monoclinic Ba1 Cu3 H2 O10 V2 in C2/m, monoclinic, phosphorus substitutional on oxygen (site 1 of 4), 1/20 substitution by r2SCAN+D3(BJ) (remark: not the ground state) => net μ_spin per cell 3 Bohr magnetons, largest single-site spin moment (m_max) 0.699 Bohr magnetons
(010) monoclinic ordered In0.4Ga0.6P0.8As0.2 surface in Cm, monoclinic, 8.0 Å thick layer by r2SCAN+SOC (remark: doubtful: it includes the strain energy of another functional's geometry) => surface energy 0.72 J m⁻²
(100) tetragonal As1 Sc1 Y1 surface in P4/nmm, tetragonal, 10.2 Å thick layer by MACE-MPA-0 (machine-learned potential) => surface energy 1.08 J m⁻²
trigonal Co5 Fe3 Pd2 in P3m1, trigonal, copper substitutional on iron (site 2 of 3), 11.1% Cu-doped by r2SCAN => density of states within about 0.4 eV of the Fermi energy 0.905 states/eV per atom, degree of spin polarisation around EF -70.64 %, net μ_spin per cell 51.02 Bohr magnetons, largest single-site spin moment (m_max) 2.975 Bohr magnetons